Computed values

a-InGaO (In:Ga = 1:2), Ga atom (bonded to 4 O at 1.78 to 1.93 Å), defect-free quenched configuration #6; HSE06 on r2SCAN geometries (remark: such values missed their lab check; a learned potential made the glass); ⁷¹Ga quadrupole coupling C_Q (eQV_zz/h) 19.0 MHz
amorphous 1:2:1 indium-gallium-zinc oxide, Ga atom (bonded to 4 O; 3.07 Å from the defect) at interstitial H (charge -1; as H on metal; nearest metals Zn at 1.6 Å, Ga at 1.9 Å, Ga at 3.0 Å, Ga at 3.1 Å and Ga at 3.2 Å); LAK on r2SCAN geometries (remark: such values missed their lab check; a learned potential made the glass; usually not the lowest form at this charge); ⁷¹Ga quadrupole coupling C_Q (eQV_zz/h) 22.8 MHz
amorphous Ga-Zn oxide (Ga:Zn = 5:1), Ga atom (bonded to 4 O; 2.99 Å from the defect) at an O vacancy (charge 0; the missing O was bonded to 3 Ga; nearest metals Ga at 1.5 Å, Ga at 1.7 Å, Ga at 2.9 Å, Ga at 3.0 Å and Zn at 3.5 Å); LAK on r2SCAN geometries (remark: such values missed their lab check; a learned potential made the glass; the sign means little, as η is near 1); ⁷¹Ga quadrupole coupling C_Q (eQV_zz/h) 15.5 MHz
a-GaZnO (Ga:Zn = 1:1), Ga atom (neighbours O at 1.83, 1.84, 1.88 and 1.95 Å; nearest metal Zn at 3.08 Å; 2.71 Å from the defect) at an O vacancy (charge +2; the missing O was bonded to 2 Ga and 1 Zn; nearest metals Ga at 1.9 Å, Zn at 2.0 Å, Ga at 2.7 Å, Ga at 3.3 Å and Zn at 3.4 Å); HSE06 on r2SCAN geometries (remark: such values missed their lab check; a learned potential made the glass); ⁷¹Ga quadrupole coupling C_Q (eQV_zz/h) 20.7 MHz; EFG tensor asymmetry 0.64
amorphous form of Ga₂O₃, Ga atom (bonded to 4 O; 3.88 Å from the defect) at an O vacancy with one H 2.1 Å away (charge -1; as H on metal; the missing O was bonded to 3 Ga; the metals nearest to the vacant site are Ga at 1.4 Å, Ga at 1.6 Å, Ga at 2.2 Å, Ga at 3.2 Å and Ga at 3.6 Å); HSE06 on r2SCAN geometries (remark: such values missed their lab check; a learned potential made the glass; metals trap two of the electrons; the sign means little, as η is near 1); ⁷¹Ga quadrupole coupling C_Q (eQV_zz/h) 25.7 MHz
amorphous 1:4:1 indium-gallium-zinc oxide, Ga atom (neighbours O at 1.85, 1.86, 1.89 and 1.93 Å; nearest metal Ga at 2.87 Å; 2.38 Å from the defect) at interstitial H (charge +1; as a hydroxyl; nearest metals Ga at 2.4 Å, Ga at 2.6 Å, In at 2.6 Å, Zn at 2.8 Å and In at 3.3 Å); LAK on r2SCAN geometries (remark: such values missed their lab check; a learned potential made the glass; includes a lasting rearrangement of the glass; the sign means little, as η is near 1); ⁷¹Ga quadrupole coupling C_Q (eQV_zz/h) 17.8 MHz; EFG tensor asymmetry 0.86
amorphous In-Ga-Zn oxide (In:Ga:Zn = 2:3:1), Ga atom (bonded to 4 O; 3.96 Å from the defect) at an O vacancy holding one H (charge +1; as H on metal; the missing O was bonded to 1 In, 2 Ga and 1 Zn; nearest metals Ga at 1.8 Å, Zn at 2.2 Å, In at 2.4 Å, Ga at 3.1 Å and Zn at 3.5 Å); r2SCAN meta-GGA (remark: such values missed their lab check; a learned potential made the glass; includes a lasting rearrangement of the glass; the sign means little, as η is near 1); ⁷¹Ga quadrupole coupling C_Q (eQV_zz/h) 19.9 MHz; EFG tensor asymmetry 0.92
a-InGaO (In:Ga = 1:1), Ga atom (bonded to 4 O; 3.17 Å from the defect) at an O vacancy (charge +2; the missing O was bonded to 2 In and 2 Ga; nearest metals Ga at 2.0 Å, Ga at 2.1 Å, In at 2.4 Å, In at 2.5 Å and Ga at 3.2 Å); HSE06 on r2SCAN geometries (remark: such values missed their lab check; a learned potential made the glass); ⁷¹Ga quadrupole coupling C_Q (eQV_zz/h) 13.1 MHz
amorphous Ga-Zn oxide (Ga:Zn = 2:1), Ga atom (bonded to 4 O; 3.43 Å from the defect) at an O vacancy (charge 0; the missing O was bonded to 2 Ga and 2 Zn; nearest metals Ga at 1.6 Å, Ga at 1.8 Å, Zn at 2.5 Å, Zn at 2.6 Å and Zn at 2.8 Å); LAK on r2SCAN geometries (remark: such values missed their lab check; a learned potential made the glass); ⁷¹Ga quadrupole coupling C_Q (eQV_zz/h) 10.5 MHz
a-InGaO (In:Ga = 1:5), Ga atom (neighbours O at 1.76, 1.82, 1.85 and 1.88 Å; nearest metal Ga at 3.05 Å; 2.88 Å from the defect) at an O vacancy (charge +2; the missing O was bonded to 2 Ga; nearest metals Ga at 2.7 Å, Ga at 2.7 Å, Ga at 2.9 Å, Ga at 2.9 Å and Ga at 3.4 Å); HSE06 on r2SCAN geometries (remark: such values missed their lab check; a learned potential made the glass; includes a lasting rearrangement of the glass; the sign means little, as η is near 1); ⁷¹Ga quadrupole coupling C_Q (eQV_zz/h) -18.5 MHz; EFG tensor asymmetry 0.97
amorphous 2:1:2 indium-gallium-zinc oxide, Ga atom (bonded to 4 O at 1.80 to 1.90 Å), defect-free quenched configuration #5; HSE06 on r2SCAN geometries (remark: such values missed their lab check; a learned potential made the glass); ⁷¹Ga quadrupole coupling C_Q (eQV_zz/h) -19.4 MHz
amorphous form of InGaZnO₄, Ga atom (neighbours O at 1.80, 1.82, 1.86 and 1.89 Å; nearest metal Zn at 2.90 Å; 3.65 Å from the defect) at interstitial H (charge +1; as a hydroxyl; nearest metals Ga at 2.6 Å, In at 2.7 Å, In at 2.7 Å, Ga at 3.0 Å and Zn at 3.4 Å); r2SCAN meta-GGA (remark: such values missed their lab check; a learned potential made the glass; includes a lasting rearrangement of the glass); ⁷¹Ga quadrupole coupling C_Q (eQV_zz/h) 13.6 MHz; EFG tensor asymmetry 0.84
a-GaZnO (Ga:Zn = 1:2), Ga atom (bonded to 4 O at 1.82 to 1.86 Å) (the higher in coupling of 2 such), defect-free quenched configuration #7; HSE06 on r2SCAN geometries (remark: such values missed their lab check; a learned potential made the glass); ⁷¹Ga quadrupole coupling C_Q (eQV_zz/h) 11.4 MHz
amorphous 3:2:1 indium-gallium-zinc oxide, Ga atom (bonded to 4 O at 1.82 to 1.89 Å), defect-free quenched configuration #6; r2SCAN meta-GGA (remark: such values missed their lab check; a learned potential made the glass); ⁷¹Ga quadrupole coupling C_Q (eQV_zz/h) 13.4 MHz; EFG tensor asymmetry 0.62
amorphous 5:1:6 indium-gallium-zinc oxide, Ga atom (bonded to 4 O; 3.14 Å from the defect) at interstitial H (charge -1; as H on metal; nearest metals In at 1.8 Å, Ga at 2.2 Å, Zn at 2.6 Å, Zn at 2.7 Å and Ga at 2.9 Å); HSE06 on r2SCAN geometries (remark: such values missed their lab check; a learned potential made the glass; usually not the lowest form at this charge; the sign means little, as η is near 1); ⁷¹Ga quadrupole coupling C_Q (eQV_zz/h) 23.5 MHz
amorphous 1:3:2 indium-gallium-zinc oxide, Ga atom (bonded to 4 O; 3.78 Å from the defect) at interstitial H (charge +1; as a hydroxyl; nearest metals Ga at 2.3 Å, Zn at 2.4 Å, Zn at 2.4 Å, Ga at 2.7 Å and Zn at 2.7 Å); HSE06 on r2SCAN geometries (remark: such values missed their lab check; a learned potential made the glass); ⁷¹Ga quadrupole coupling C_Q (eQV_zz/h) 13.7 MHz